First-principles data

1. amorphous InGaZnO4 (cooled at 3 K/ps), O atom (bonded to 1 In, 1 Ga and 1 Zn; 2.93 Å from the defect) at an O vacancy (charge 0; the missing O was bonded to 1 Ga and 2 Zn; nearest metals Zn at 1.5 Å, Ga at 1.7 Å, Zn at 1.9 Å, Zn at 3.2 Å and Zn at 3.5 Å): LAK on r2SCAN geometries (remark: such values missed their lab check; a learned potential made the glass) C_Q (e²qQ/h) of ¹⁷O 5.06 MHz